Calculated properties

triclinic As3 Li1 Se5 in P-1, triclinic / DFT-r2SCAN / ΔEf -0.31 eV per atom
YTaOs4 in F-43m / DFT-PBE / ΔEf -0.07 eV per atom